Formula	Case	Method	Remark	Result
Ge(001)-(2×1) surface terminated with hydrogen except at the reaction site	band of the symmetric Ge-H stretch of GeH3 bonded to Ge (2 modes per cell) at the reacting site after the step Ge2H6(g) → GeH3* + GeH3* (at the two atoms of one dimer (bare Ge and bare Ge)), lateral cell size 2.6 nm²	r2SCAN+rVV10	the product may have lower forms	average interatomic distance in the bonds that stretch 1.530 Å; interatomic force constant along the bond axis, from the Cartesian Hessian 15.7 eV/Å²
SiO2(101) (α-cristobalite, 4.9 single silanols/nm²)	band of the antisymmetric C-H stretch of CH2 bonded to C and Zn (mixed with the antisymmetric C-H stretch of CH3 bonded to C; one mode per cell) at the reacting site after the step Hf-O-H* + ZnEt2 → Hf-O-ZnEt* + C2H6 (earlier: HfCl4 binds at O-H and loses Cl as HCl, then H2O replaces the grafted group's Cl with OH, releasing HCl (three times)), lateral cell size 1.6 nm²	r2SCAN+rVV10	the product may have lower forms	average interatomic distance in the bonds that stretch 1.096 Å; interatomic force constant along the bond axis, from the Cartesian Hessian 29.4 eV/Å²; contribution of the assigned motion to the band 51 %